compound; space group; case; method; remark; highest optical phonon frequency at Γ [cm-1]
Ti3Cu4; I4/mmm; +1% biaxial strain in the (001) plane; PET-OMat-S (machine-learned potential); without LO-TO splitting; 312
MgGa2S3Se; P1, no. 1; -; r2SCAN meta-GGA; without LO-TO splitting; 360
YHfB4; Immm, no. 71; -; DFT (PBEsol); without LO-TO splitting; 754
K3ScCl6; R-3, no. 148; +2.4% uniaxial strain parallel to [0001]; MACE-MPA-0 (machine-learned potential); without LO-TO splitting; 268
solid hydrogen peroxide (HO); -; -; PET-OMat-S+D3(BJ) (machine-learned potential); without LO-TO splitting; 3147
Hf2Ti2O; P4/mmm, no. 123; -; PET-OMAD-S (machine-learned potential); without LO-TO splitting; 496
stannite-type Cu2HgGeS4; -; -; DFT-LDA; without LO-TO splitting; 375
Al7P2As3Sb2; R3m, no. 160; +3% (10-10) biaxial strain, out-of-plane dimension fixed; PET-MAD-S 1.6 (machine-learned potential); without LO-TO splitting; 405
ZrCl4; I-42m, no. 121; -; PET-OMAD-S+D3(BJ) (machine-learned potential); without LO-TO splitting; 406
BaRh2Ga; R-3m, no. 166; -; DFT (PBEsol); without LO-TO splitting; 230
SnGeSi; C2/m, no. 12; -; PET-OMAD-S (machine-learned potential); without LO-TO splitting; 428
Mg2ScPd2; C2/m, no. 12; +0.8% uniaxial strain parallel to [001]; HSE06 hybrid DFT; without LO-TO splitting; 274
YAgO2; P2/m, no. 10; -; MACE-MPA-0 (machine-learned potential); without LO-TO splitting; 535
Cs2KCo3Se6; C2/m, no. 12; -2.4% (100) biaxial strain; DFT (PBEsol); without LO-TO splitting; 273
BaCdS2; R-3m, no. 166; -; PET-OMat-S (machine-learned potential); without LO-TO splitting; 378
Al2B5N6P; R3m, no. 160; -1.5% (0001) biaxial strain; r2SCAN meta-GGA; without LO-TO splitting; 1208